First-principles data

anisotropic Eliashberg theory in r2SCAN run on Ti2V2C3 (Cmmm) finished: superconducting temperature by anisotropic Eliashberg theory in r2SCAN = 0.0 K
anisotropic Eliashberg theory in r2SCAN run on HoRuAsO (P4/nmm) finished: superconducting temperature by anisotropic Eliashberg theory in r2SCAN = 0.0 K
anisotropic Eliashberg theory in r2SCAN run on C5GeMo3Zr3 (R3m) finished: superconducting temperature by anisotropic Eliashberg theory in r2SCAN = 23.9 K
anisotropic Eliashberg theory in r2SCAN run on Al3Pd5 (Pbam) finished: superconducting temperature by anisotropic Eliashberg theory in r2SCAN = 0.0 K
anisotropic Eliashberg theory in r2SCAN run on ScMgTiB6 (P6/mmm) finished: superconducting temperature by anisotropic Eliashberg theory in r2SCAN = 43.5 K
anisotropic Eliashberg theory in r2SCAN run on MoZn2 (P6_3/mmc) finished: superconducting temperature by anisotropic Eliashberg theory in r2SCAN = 1.9 K
anisotropic Eliashberg theory in r2SCAN run on Cu2Se2Tl (I4/mmm) finished: superconducting temperature by anisotropic Eliashberg theory in r2SCAN = 0.0 K